Calculated properties

| formula | case | method | rise of the departing fragment at a time of 12.79 fs [Å] | rise of the departing fragment at a time of 23.01 fs [Å] | rise of the departing fragment at a time of 35.84 fs [Å] | rise of the departing fragment at a time of 49.49 fs [Å] | rise of the departing fragment at a time of 64.42 fs [Å] | rise of the departing fragment at a time of 79.08 fs [Å] |
|---|---|---|---|---|---|---|---|---|
| originally bare monoclinic HfO2(-111) on which O has been replaced by 2 Cl at 1.5 per nm² | recoil ejection of HfCl from the surface, HfCl (bridging ligands included) given a 24.13 eV kick normal to and out of the surface, 6 Hf-O, 1 Hf-Cl and 1 Cl-Hf bonds to the surface, Hf lying 2.49 Å below the top atom, 1.31 nm² lateral cell, 0 K, one MD run, desorbing fragment = kicked atoms with retained ligands, minus any that broke loose | r2SCAN molecular dynamics | 0.59 | 1.03 | 1.55 | 2.05 | 2.57 | 3.03 |